Calculated properties

low-density non-crystalline InGaZnO4 (mass density 5.53 g/cm³), O atom (neighbours Zn at 1.94 Å (which has 3 O), In at 2.07 Å (6 O), In at 2.10 Å (5 O); 2.61 Å from the defect) at interstitial H (charge -1; as H on metal; nearest metals Zn at 1.8 Å, In at 1.9 Å, Zn at 2.5 Å, Ga at 2.8 Å and In at 3.1 Å) by LAK on r2SCAN geometries (remark: such values missed their lab check; a learned potential made the glass; usually not the lowest form at this charge) => ¹⁷O C_Q 4.15 MHz, η (EFG) 0.17